Computed values

According to r2SCAN+SOC, Ti2ZrRuN4 (P-6m2, No. 187) (at 9 GPa) has a volume of 10.1 Å³/atom.